DFT results

Task: estimate the SevenNet-0 (machine-learned potential) result for the Ce-Ag-Au-Ga compound CeAgAuGa2 (P4/nmm, no. 129).
Answer: volume 21.1 Å^3/atom

Task: estimate the HSE06 result for In2ZrBr6 (indium zirconium bromide) (R-3, no. 148).
Answer: theoretical smallest valence-to-conduction band gap at the same k-point 3.051 eV

Task: estimate the r2SCAN+rVV10 result for TaB2 (tantalum boride) (P6/mmm, no. 191) (at the lattice parameters of CrB2).
Answer: density of states within about 0.2 eV of the Fermi energy 0.235 states/eV per atom, Fermi velocity averaged over the Fermi surface 11.20 10⁵ m/s, GH 344.1 GPa, E_Hill 857.4 GPa, elastic stiffness constant C11 987.5 GPa and elastic stiffness constant C12 289.7 GPa

Q: What does SevenNet-l3i5 (machine-learned potential) give for Ca6SiGe5 (C2, no. 5)?
A: The softest optical mode frequency at q = 0 (negative if unstable) is 73.20 cm^-1.

Task: estimate the EAM (force field) result for the Co-Ag-Cu compound Co9AgCu2 (P-1, no. 2) (-0.5% biaxial strain parallel to (001)).
Answer: strain energy per atom 0.320 meV atom⁻¹ and half-trace of the in-plane stress tensor (compression negative) -0.848 GPa

Task: estimate the r2SCAN+D3(BJ) result for CaTiF6 (R-3m).
Answer: volume 11.9 Å^3/atom

Q: What does SevenNet-0 (machine-learned potential) give for La4IrO7 (C2/m) (-1.5% uniaxial strain along [010])?
A: The volume is 15.7 Å^3/atom.

Task: estimate the WC result for YLuN2 (P-3m1) (+2.4% biaxial strain in the (0001) plane, other dimensions held).
Answer: theoretical E_gap 0.00 eV